First-principles data

compound; space group; case; expt.; theory; remark; result
Hf₄NbC₅; I4/m, No. 87; (1 0 0) surface plane, 14.5-Å-thick slab; -; r²SCAN+SOC; -; computed bandgap 0.00 eV
Co₂AlSi; Fm-3m, No. 225; (1 1 0) surface plane, 3.9-Å-thick slab; -; r2SCAN meta-GGA; -; "average DOS within approximately ±0.2 eV of the Fermi level 0.384 states/eV per atom; near-E_F spin polarization -17.62 %; largest local spin magnetic moment μ_spin 1.124 μB"
Ag₄CuIn; Amm2, No. 38; -; -; r2SCAN meta-GGA; -; "lattice parameter a 4.691 angstrom; unit cell dimension b 2.976 angstrom; lattice constant c 14.75 angstrom; ρ 9.832 g/cm^3; avg. NN distance r_NN 2.788 angstrom; smallest interatomic separation 2.750 angstrom"
Sr₂TaNb₄CO₈; Imma, No. 74; closely spaced impurity pair; -; r²SCAN+SOC; -; average DOS within approximately ±0.4 eV of the Fermi level 0.217 states/eV per atom
SrMgPdZn; R3m, No. 160; K dopant on a Sr site (K_Sr), on 1 of 13 sublattice sites; -; r2SCAN meta-GGA; -; average DOS within approximately ±0.4 eV of the Fermi level 0.468 states/eV per atom
MgZn₄S₄Te; R3m, No. 160; (11-20) surface plane, 7.9-Å-thick slab; -; r²SCAN+rVV10+SOC; doubtful: it includes the strain energy of another functional's geometry; surface formation energy 0.49 J/m2
MgHg4S3Se2; F222; -; -; GGA-PBEsol; -; atomic volume 26.3 Å³/atom
CuSnBiTe₃; P2₁/m, No. 11; -; -; r²SCAN+SOC; -; average DOS within approximately ±0.4 eV of the Fermi level 0.250 states/eV per atom
Ti4AlCN2; P63/mmc; P substituting for N, 8.33% P; -; HSE06 hybrid DFT; -; average DOS within approximately ±0.4 eV of the Fermi level 0.294 states/eV per atom
Ca6O5F; C2/m; -; -; r²SCAN+D3(BJ); -; atomic volume 13.7 Å³/atom
Ba₂Al; P-62m, No. 189; -; -; GGA-PBEsol; -; formation energy -0.05 eV/atom
ordered Ga₀.₂Al₀.₈N; I-4, No. 82; (1 0 0) surface plane, 7.0-Å-thick slab; -; r2SCAN meta-GGA; -; computed smallest direct gap 0.905 eV
La2Ni3Ga2; P21/m; Al substituting for Ga, 1 in 8; -; MACE-MPA-0 (machine-learned potential); -; substitutional energy 0.05 eV
Ga3Al3As2Sb4; Pmm2; neutral As interstitial, 24-atom cell, from the pure elements; -; r2SCAN meta-GGA; doubtful; defect formation enthalpy ΔH_f 2.45 eV
HgSe; Pmmn; (100) surface, 4.3 Å film; HgSe (F-43m): ionisation energy 5.8 eV (photoelectric threshold); HISS+SOC; -; valence band maximum below the vacuum level 6.27 eV
Hf₃MnN; Cmcm, No. 63; -; -; PET-OMat-S (machine-learned potential); -; "isotropic shear modulus μ (Hill approximation) 77.14 GPa; isotropic Young's modulus in the Voigt–Reuss–Hill (VRH) scheme 200.4 GPa; Hill-averaged Poisson ratio 0.299; aggregate compressional wave velocity V_P 4.584 km/s; S-wave velocity of the polycrystalline material 2.455 km/s; θ_D^el 326.1 K"